Task: estimate the HSEsol result for ScHfAs in P4/nmm.
Answer: electronic density of states near the Fermi level (within about 0.2 eV) 0.568 states/eV per atom

Q: What does DFT-r2SCAN give for RuCo₃ in P-6m2?
A: The electronic density of states near the Fermi level (within about 0.2 eV) is 0.958 states/eV per atom, the average band velocity magnitude at EF is 3.299 10⁵ m/s, the spin polarisation near the Fermi level is -29.10 % and the largest single-site spin moment (m_max) is 1.931 Bohr magnetons.

Task: estimate the r2SCAN+rVV10 result for CoNi₃GeSi₃ in R3 ((0001)-plane biaxial strain: +1.5%).
Answer: electronic density of states near the Fermi level (within about 0.2 eV) 0.304 states/eV per atom, elastic strain energy 4.741 meV per atom and average in-plane stress (tensile positive) 4.462 GPa

Task: estimate the LDA (VWN) result for Zr₂Ir in I4/mcm.
Answer: electronic density of states near the Fermi level (within about 0.2 eV) 1.104 states/eV per atom

Q: What does vdW-DF-cx give for Pb2HgSeTe2 in Imm2?
A: The electronic density of states near the Fermi level (within about 0.2 eV) is 0.277 states/eV per atom.

Task: estimate the DFT-r2SCAN result for MoMn3B4 in Pm.
Answer: electronic density of states near the Fermi level (within about 0.2 eV) 0.244 states/eV per atom, spin polarisation near the Fermi level 10.92 % and largest single-site spin moment (m_max) 2.710 Bohr magnetons

Q: What does DFT (LDA) give for Sc₃S₂ in R-3m ((10-10)-plane biaxial strain: -4.5%)?
A: The electronic density of states near the Fermi level (within about 0.2 eV) is 0.909 states/eV per atom.

Q: What does DFT-r2SCAN give for CuNi₃Sn₃ in Cm?
A: The electronic density of states near the Fermi level (within about 0.2 eV) is 0.454 states/eV per atom.

Task: estimate the DFT-PBEsol result for ScPd6Ge2 in P-62m (on the lattice of ScPd6Sn2).
Answer: electronic density of states near the Fermi level (within about 0.2 eV) 0.365 states/eV per atom, arithmetic mean of the Voigt and Reuss shear moduli 25.53 GPa, E_Hill 70.68 GPa, C11 147.2 GPa, C12 111.3 GPa and C13 78.47 GPa

Q: What does DFT-r2SCAN give for Mo₇Ni in P2/m?
A: The electronic density of states near the Fermi level (within about 0.2 eV) is 0.797 states/eV per atom.

Task: estimate the DFT-HSE06 result for PuNTe in P4/nmm (+2% biaxial strain in the (001) plane).
Answer: electronic density of states near the Fermi level (within about 0.2 eV) 0.369 states/eV per atom, spin polarisation near the Fermi level 6.84 % and largest single-site spin moment (m_max) 3.655 Bohr magnetons

Q: What does DFT-r2SCAN give for Mg₃ScTe₄ in Cmmm?
A: The electronic density of states near the Fermi level (within about 0.2 eV) is 0.532 states/eV per atom.